Calculated properties

Q: What does hybrid DFT (HSE06) give for V_O in amorphous In-Ti-O (In:Ti = 5:1 at. ratio) (averaged over 7 sites with 3 In neighbours around the O site, EF at the CBM, relative to ½O2) (remark: a learned potential made the glass; not checked against measurements; single trapped electrons weren't searched, and may be lower in hybrids)?
A: The formation energy (charge +2) is 2.85 eV.

Task: estimate the DFT (r2SCAN) result for S on O's site next to Ta on Hf's site in monoclinic HfO2 in P21/c (in its lowest form at each charge) (remark: its two charges lie on unlike sites or axes; not checked against measurements).
Answer: transition level above valence band (+1/0) 3.62 eV, pressure coefficient of the transition level's height above the valence band (+1/0) 15 meV/GPa and pressure coefficient of the transition level's depth below the conduction band (+1/0) -10 meV/GPa

Q: What does r2SCAN+rVV10//rev-vdW-DF2 give for the decomposition of adsorbed Rh(acac)3 to adsorbed Rh(acac)2 and adsorbed acetylacetonate on the rhodium (111) surface precovered with 23.5 boron atoms per square nanometer (1.57 nm² cell, acac: acetylacetonate) (remark: the same calculation in rev-vdW-DF2 missed its lab check on clean surfaces' barriers; the layer has a lower arrangement that the search missed; the surface itself rearranges; the energy of spin polarization is rev-vdW-DF2's; the search may have missed a lower arrangement of the layer; DFT didn't follow the whole path; the slab's lower magnetic state isn't used)?
A: The energy of the transition state relative to the gas-phase reactant is -0.59 eV.

Task: estimate the PBEsol ΔSCF on HSE06 geometries result for a Si atom (bonded to 4 O at 1.60 to 1.65 Å; 3.0 Å from the defect's centre; 1.0 Å into the amorphous SiO2 from the interface) at an O vacancy with 2 La in place of Hf and Zr beside it (charge 0; 0.8 Å into the orthorhombic Hf0.5Zr0.5O2 from the interface) in a stack of orthorhombic Hf0.5Zr0.5O2(100)/amorphous SiO2 stack (remark: atoms' shifts narrowly missed their lab check; one small model of the interface; the alloy is an ordered stand-in; includes a wider rearrangement of the stack; atoms move off their sites; the frozen core made Si's shifts 12% too large in test molecules).
Answer: core-level Si 2p binding-energy shift (relative to the same atom without the defect) 0.54 eV, initial-state part of the Si 2p shift (relative to the same atom without the defect) 0.46 eV and final-state (screening) part of the Si 2p shift (relative to the same atom without the defect) 0.08 eV

Task: estimate the ωB97M-V//r2SCAN+rVV10 result for the ligand transfer F* + TiCl4 → Cl* + TiFCl3, which hands Cl to the added Zn atom (originally bonded to 5 F) on ZnF2(110) with one added ZnF2 unit (1.65 nm² cell) (remark: r2SCAN+rVV10 missed its lab check on barriers; a higher saddle may lie on the way; a lower path may exist; a more strongly bound state lies off this path; the product has a lower form; the saddle may be that of another motion).
Answer: overall barrier (largest rise from any state to a later one, desorption included) 1.36 eV

Task: estimate the HSE06 ΔSCF on r2SCAN+rVV10 geometries result for a C atom (in C11H20O2; bonded to 2 C and O) of reacted 2,2,6,6-tetramethyl-3,5-heptanedione (enol) (inserted into a surface Si-N bond) on amorphous Si3N4 surface with 4.3 NH2 and 4.3 NH groups per nm² (at a coverage of 0.43/nm²) (remark: its lab check passed, but had no case like this; one small patch, and a learned potential made the glass; the surface is metastable, as it has a lower form; other products may be lower).
Answer: core-level C 1s binding energy (from the vacuum level of the adsorbate-free surface, calibrated to one measured line) 290.25 eV

Q: What does r2SCAN-D4//ωB97X-D3(BJ) give for the gas-phase oxidative addition Ir(Me-amd)(CO) + H2 → IrH2(Me-amd)(CO) (Me-amd: N,N'-dimethylacetamidinate) (remark: the same calculation in ωB97M-V missed its lab check on transition metals' reaction enthalpies)?
A: The reaction enthalpy at 298 K is -186.8 kJ/mol.

Q: What does ωB97X-D3(BJ) give for the transition state of the gas-phase reaction CoCp2 + C6H5OH → Co(OC6H5)Cp + CpH (quartet path; second reactant: a molecular model of a phenolic hydroxyl; surface modeled: an oxidised carbon mask, or a resist)?
A: The magnitude of the imaginary frequency is 1126 cm-1, the total Hirshfeld charge on the first reactant's atoms is 0.12 e and the net spin population on the first reactant's atoms is 2.92.

Q: What does optB86b-vdW on r2SCAN geometries give for Zr replacing Rh (Zr_Rh) in cubic RhAl in #221 (chemical potentials bounded by the elemental phases or spontaneous vacancy formation, competing compounds not considered) (remark: not checked against measurements; may not be converged with the cell's size)?
A: The solution energy (Rh-rich, Zr from bulk Zr) is 2.99 eV and the solution energy (Al-rich, Zr from bulk Zr) is 1.26 eV.

Q: What does DFT (r2SCAN) give for Ge on Zn's site in zinc-blende ZnS in F-43m (charge 0, atom: Zn with 4 S at 2.32 to 2.33 Å, 3.9 Å from the defect)?
A: The Bader charge of Zn (ground state) is 0.95 e and the change in the Bader charge of Zn (from the perfect crystal) is 0.00 e.

Q: What does HSE06 + transition-state theory with r2SCAN prefactors give for F on O's site in amorphous In-Ga-Zn oxide (In:Ga:Zn = 1:2:1) (mean over sites) (remark: a learned potential made the glass; not checked against measurements; a lower hop is often missed; one hop doesn't show how mobile it is)?
A: The log10 of the lowest-barrier hop's rate per second (charge +1, F moves to another place, at 100 °C) is -10.9, the log10 of the lowest-barrier hop's rate per second (charge +1, F moves to another place, at 250 °C) is -4.0 and the log10 of the lowest-barrier hop's rate per second (charge +1, F moves to another place, at 400 °C) is -0.2.

Task: estimate the hybrid DFT (HSE06) result for C replacing O (C_O) in rocksalt MgO (total spin moment of 2 μB in the 0 charge state and 1 μB in the -1 charge state).
Answer: transition level above valence band (0/-1) 3.73 eV and transition level below conduction band (0/-1) 2.81 eV

Q: What does DFT (r2SCAN) give for the F-H pair (F_O–H_i) in α-Al2O3 (total spin moment of 1 μB in the +1 charge state and 0 μB in the 0 charge state) (remark: one charge is never the lowest (negative U); this method missed its lab check)?
A: The transition level above valence band (+1/0) is 3.24 eV and the transition level below conduction band (+1/0) is 3.91 eV.

Q: What does G0W0@ωB97X-D3(BJ)//ωB97X-D3(BJ) give for gaseous GaMe(NHMe) (name: methyl(methylamido)gallium) (remark: not checked against measurements)?
A: The binding energy of occupied level 1 (counted from the highest, with levels of like energy grouped) is 7.5 eV, the binding energy of occupied level 2 (counted from the highest, with levels of like energy grouped) is 8.8 eV, the binding energy of occupied level 3 (counted from the highest, with levels of like energy grouped) is 10.5 eV, the binding energy of occupied level 4 (counted from the highest, with levels of like energy grouped) is 11.1 eV, the binding energy of occupied level 5 (counted from the highest, with levels of like energy grouped) is 13.0 eV and the binding energy of occupied level 6 (counted from the highest, with levels of like energy grouped) is 13.3 eV.

Task: estimate the HSE06 on r2SCAN+rVV10 geometries result for a bilayer of α-In2Se3-type Al2Se3 (fourfold side down) in AbBcA CbBaC stacking (sites lettered from the bottom, anions in capitals) (remark: not checked against measurements).
Answer: valence band maximum relative to the vacuum above (at 0.24 of the way from Γ to M) -7.110 eV, share of the valence band maximum on layer 1 from the bottom 0.00 %, share of the valence band maximum on layer 2 from the bottom 100 %, conduction band minimum relative to the vacuum above (at M) -6.678 eV, share of the conduction band minimum on layer 1 from the bottom 100 % and share of the conduction band minimum on layer 2 from the bottom 0.00 %

Q: What does PBEsol (partly with r2SCAN force constants) + T-matrix and Boltzmann transport give for Ga replacing C (Ga_C) in 3C-SiC (charge state +1, 2 unpaired electrons, free-carrier scattering neglected, defect concentration 1 × 10²⁰ cm⁻³) (remark: the same calculation in r2SCAN missed its lab check on dopants that give free carriers; leaves out scattering by the defect's spin or reorientation; rough, as its electronic state depends on the k-points; sensitive to a small gap between the defect's levels)?
A: The mean phonon-defect scattering rate from the mass change alone (2 THz) is 0.37 ns⁻¹, the mean phonon-defect scattering rate from the mass change alone (3 THz) is 2.5 ns⁻¹, the mean phonon-defect scattering rate from the mass change alone (4 THz) is 13 ns⁻¹, the mean phonon-defect scattering rate from the mass change alone (6 THz) is 190 ns⁻¹, the mean phonon-defect scattering rate from the mass change alone (8 THz) is 93 ns⁻¹ and the mean phonon-defect scattering rate from the mass change alone (12 THz) is 63 ns⁻¹.

Q: What does HSE06 on r2SCAN geometries give for an O atom (bonded to 4 In; 3.99 Å from the defect) at an O vacancy (charge +2; the missing O was bonded to 3 In and 1 Zn; nearest metals In at 2.3 Å, In at 2.5 Å, In at 2.6 Å, In at 2.8 Å and Zn at 2.9 Å) in amorphous indium zinc oxide with an atomic In:Zn ratio of 2:1 (remark: such values missed their lab check; a learned potential made the glass; includes a lasting rearrangement of the glass)?
A: The quadrupole coupling C_Q of ¹⁷O is -3.31 MHz.

Task: estimate the DFT (r2SCAN) result for the recoil ejection of O from the surface of initially bare Ru(10-10), then modified (added O: 4.4 per nm²) (kick along the outward normal to the O atom, which has 3 O-Ru bonds to the surface and is outermost, 0.92 nm² cell at 0 K).
Answer: mean length of its O-Ru bonds to the surface (before the kick) 2.01 Å, Bader charge of the kicked O (before the kick) -0.84 e and mean Bader charge of the Ru bonded to it (before the kick) 0.26 e

Task: estimate the r2SCAN+rVV10//rev-vdW-DF2 result for adsorbed Mo(C6H6)(CO)3 on Mo(110) with preadsorbed O at 9.1 atoms/nm² (1.75 nm² surface supercell) (remark: the same calculation in rev-vdW-DF2 missed its lab check on clean surfaces; it may split as it lands).
Answer: change in adsorption energy from the clean surface (positive if weaker) 0.86 eV

Task: estimate the r2SCAN ΔSCF result for the Sn-K pair (Sn_Si–K_i) in alpha-quartz SiO2 (charge +1, atom: Sn with 4 O at 1.90 to 1.94 Å, part of the defect) (remark: such values missed their lab check, which had only other elements).
Answer: core-level Sn 3d binding-energy shift (relative to Sn on Si's site at charge 0) 1.05 eV, initial-state part of the Sn 3d shift (relative to Sn on Si's site at charge 0) 1.11 eV and final-state (screening) part of the Sn 3d shift (relative to Sn on Si's site at charge 0) -0.06 eV

Q: What does HSE06 ΔSCF on r2SCAN geometries give for a Zn atom (with a share of the trapped electrons; neighbours O at 1.92, 2.22 and 2.30 Å; nearest metal Zn at 2.39 Å; 1.66 Å from the defect) at an O vacancy holding one H (charge -1; as H on metal; the missing O was bonded to 1 Ga and 3 Zn; nearest metals Zn at 1.7 Å, Ga at 1.7 Å, Zn at 1.8 Å, Zn at 2.1 Å and Zn at 3.7 Å) in amorphous gallium zinc oxide with an atomic Ga:Zn ratio of 1:1 (remark: not checked against measurements; a learned potential made the glass; it may ionize in a larger cell; metals trap two of the electrons; without the cell's charged background, about 0.2 eV higher per unit of positive charge)?
A: The core-level Zn 2p binding-energy shift (relative to its element's mean in the defect-free film) is -0.62 eV.

Task: estimate the ωB97M-V//ωB97X-D3(BJ) result for the gas-phase dissociative electron attachment e⁻ + Ge(hmds)(OH) → Ge(hmds)⁻ + OH (hmds: bis(trimethylsilyl)amido) (remark: not checked against measurements).
Answer: thermochemical threshold energy at 0 K 3.59 eV

Q: What does PBEsol on rescaled r2SCAN geometries give for a free-standing 0.73 nm thick (100) film of PtAl in P213 (6 atomic layers, both faces Al/Pt-terminated and cut 0.92 Å above the next Al/Pt layer, with 4.2 H atoms/nm² adsorbed in an ordered layer on the top face, 300 K, current along the more conductive in-plane <100> axis) (remark: not checked against measurements)?
A: The ballistic conductance per width (Fermi level shifted by -0.2 eV) is 5.15 G₀/nm, the ballistic conductance per width (Fermi level shifted by -0.1 eV) is 4.29 G₀/nm, the ballistic conductance per width (Fermi level shifted by +0.1 eV) is 3.63 G₀/nm and the ballistic conductance per width (Fermi level shifted by +0.2 eV) is 3.41 G₀/nm.

Q: What does DFT (r2SCAN) give for the P-4m2 phase of GaAlAs2 in which carbon substitutes for 12.5% of the aluminum atoms (1.4×10²¹ dopants per cm³) (ordered alloy phase, neutral dopant superlattice, r2SCAN cell parameters of the undoped host, -42m symmetry at the dopant) (remark: not checked against measurements)?
A: The mean nearest-neighbor distance of C is 2.167 Å, the displacement of C from the lattice site is 0.00 Å, the magnetic moment per dopant is 0.16 μB and the mean nearest-neighbor distance of the replaced atom in the undoped host is 2.454 Å.